Computed values

| formula | space group | functional | remark | formation energy [eV per atom] | measured |
|---|---|---|---|---|---|
| Ba₃O₂Se | No. 164 | r2SCAN meta-GGA | - | -2.56 | - |
| TlLaSSe | No. 187 | r2SCAN+rVV10 | - | -1.71 | - |
| Al₂Fe₇ | No. 164 | OFR2 | doubtful: it includes the strain energy of another functional's geometry | -0.18 | - |
| BeTe | Fm-3m | MACE-MPA-0 (machine-learned potential) | - | 0.09 | - |
| BaSBr | No. 71 | PET-OMAD-S+D3(BJ) (machine-learned potential) | - | -2.04 | - |
| SnCdPb₂Se₄ | No. 166 | BEEF-vdW | - | -0.53 | - |
| Be5STe4 | Imm2 | optB86b-vdW | doubtful: it includes the strain energy of another functional's geometry | -0.51 | - |
| AlTaN | No. 129 | r2SCAN meta-GGA | - | -0.67 | - |
| TaYN₂O | No. 26 | DFT (PBEsol) | - | -2.04 | - |
| CuCaB | No. 187 | PET-OMat-S (machine-learned potential) | - | 0.15 | - |
| CuIn₂Au₂Sb | No. 160 | BEEF-vdW | doubtful: it includes the strain energy of another functional's geometry | 0.01 | - |
| Mg₄P₆Sb₁₂S | No. 217 | r2SCAN meta-GGA | - | 0.14 | - |
| Ag₂SrSiSe₄ | No. 121 | DFT (PBEsol) | - | -0.72 | - |
| ZrZn₂O₄ | No. 74 | r2SCAN+D3(BJ) | - | -2.45 | - |
| PbTa₅ | No. 65 | OFR2 | - | 0.14 | - |
| K2Ca2AsP | P-4m2 | r2SCAN+D3(BJ) | - | -0.84 | - |
| ordered Hg₀.₂Zn₀.₈Te | No. 156 | MACE-MPA-0 (machine-learned potential) | - | -0.42 | - |
| NaCl-type strontium monoxide | - | r2SCAN meta-GGA | - | -2.98 | formation enthalpy = -141 kcal/mol (rock salt) |
| YCuCl₄ | No. 82 | HSE06 hybrid DFT | - | -1.74 | - |
| Pd₂TaHf₃Si₄ | No. 8 | r2SCAN meta-GGA | - | -0.82 | - |
| Sn₂Ru₃CoMn₂ | No. 69 | MACE-MPA-0 (machine-learned potential) | - | -0.05 | - |
| BiIn₂CuSe₂ | No. 119 | HSE06 hybrid DFT | - | -0.34 | - |
| GaTiSc₂ | No. 123 | optB86b-vdW | - | -0.28 | - |
| AlTi₂N | No. 194 | DFT (PBEsol) | - | -1.29 | - |
| Al₃B₂As₅ | No. 44 | PET-OMat-S+D3(BJ) (machine-learned potential) | - | -0.11 | - |
| ordered In₀.₅Ga₀.₅P₀.₅As₀.₅ | No. 26 | PET-OMat-S (machine-learned potential) | - | -0.29 | - |
| Ni₅PdPtFe | No. 123 | DFT-LDA | doubtful: it includes the strain energy of another functional's geometry | 0.01 | - |
| α-anhydrous magnesium sulfate | - | DFT-LDA | - | -2.32 | formation enthalpy = -2.2195 eV/atom (298 K) |
| La2Rh4NiPtB2 | I4/mmm | HSE06 hybrid DFT | - | -0.86 | - |
| Ti₆O | No. 65 | WC | - | -0.88 | - |
| Ti4ZrS5Se5 | P3m1 | HSE06+D3(BJ) | doubtful: it includes the strain energy of another functional's geometry | -1.46 | - |
| InAg3 | Pmmm | HSE06 hybrid DFT | doubtful: it includes the strain energy of another functional's geometry | -0.03 | - |